Calculated properties

Calculations on the third transition state in the aqueous cleavage of the Ge-N bond of GeF3-NH2 (a cluster model of the oxidised surface of a nitride of Ge) by HF with H3O⁺ (3 further explicit waters, etchant at 1 mol/L, its parts already together, associative path; at this point: Ge-O forms and H transfer) with ωB97M-V/SMD//B3LYP-D4 yield a Wiberg bond order between the central Ge and the leaving N of 0.55, an IAO charge on the central Ge atom of 1.92 e and an IAO atomic charge on the departing N atom of -0.75 e.